First-principles data

Compound; Symmetry; System; observed; Method; Result
EuBeSbO5; C2/c; -; -; a learned potential, which relaxed it where DFT didn't; "volume, as a learned potential alone relaxes it 11.37 Å³ per atom; formation energy, as a learned potential alone relaxes it -2.630 eV per atom; energy above rivals, as a learned potential alone relaxes it 56 meV per atom"
NaLiWO₄; No. 63; -; -; DFT (PBE); calculated band gap 4.9 eV
Sr3AlO4F; I4/mcm; -; -; r2SCAN meta-GGA; "density 4.87 g/cm³; energy above competing phases -30 meV/atom; cohesive energy 5.71 eV/atom"
CrH₃; No. 223; -; -; DFT (PBE); energy of formation 0.3 eV/atom
NaCl₃; No. 7; -; -; r2SCAN meta-GGA; energy of formation -1.0 eV/atom
Na₂PbCdO₄; No. 12; -; -; r2SCAN meta-GGA; volume 13 Å³/atom
CuCrTe₂; No. 160; -; -; r2SCAN meta-GGA; energy of formation -0.3 eV/atom
AgGdS₂; No. 166; -; -; DFT (PBE); energy of formation -1.3 eV/atom
ThMn₂As₂; No. 139; -; -; r2SCAN meta-GGA; net moment 0.0 μB/atom
NaAlTe₂; No. 122; -; -; a fit to the RPA's screening (on r2SCAN's bands); inverse range of the screening 1.08 Å⁻¹
AgAuF4; C2/m; -; -; HSE06 hybrid DFT; calculated least direct gap 2.43 eV
CsRbZrF₆; No. 146; -; -; r2SCAN meta-GGA; net moment 0.0 μB/atom
ZrOSe; P4/nmm; -; -; HSE06 hybrid DFT; calculated band gap 1.3 eV
CsCrSe₂; No. 227; -; -; DFT (PBE); energy of formation -0.6 eV/atom
SrCaF₄; No. 141; -; -; r2SCAN meta-GGA; energy of formation -4.2 eV/atom
ThIrH₃; No. 187; -; -; r2SCAN meta-GGA; net moment 0.0 μB/atom
rhombohedral NaAsF₆; No. 148; -; -; HSE06 hybrid DFT; calculated band gap 8.3 eV
La3Pt4Ge4; P-4m2; -; -; r2SCAN meta-GGA; calculated band gap 0.0 eV
Eu(PF₆)Br; No. 160; -; -; r2SCAN+rVV10; calculated least direct gap 1.72 eV
Mn₂P₃; No. 54; double counting: fixed, kelvin: 600; -; PBEsol+DMFT at 600 K with a fixed double counting, paramagnetic; "paramagnet's gap by DMFT 0.0 eV; mass enhancement by DMFT 3.2; electronic heat capacity coefficient γ by DMFT, per formula unit 36.6 mJ/(mol K²); paramagnet's largest lasting local moment along one axis by DMFT 1.3 μB; largest instantaneous local moment along one axis by DMFT 2.21 μB"
LiGdO2; Pnma; -; -; HSE06 hybrid DFT; calculated band gap 6.0 eV
GaCl₃; No. 14; spin polarisation off; GaCl3 (phase not stated): density 2.47 g/cm³ (298 K), cohesive energy 2.97 eV per atom (heats of formation); r2SCAN+rVV10; "density 2.73 g/cm³; cohesive energy 3.11 eV/atom"
K₂CrSbF₆; No. 166; -; -; r2SCAN+U; energy of formation -2.5 eV/atom
Cs₂RbCoF₆; No. 225; spin polarisation off; -; r2SCAN+U; volume 18 Å³/atom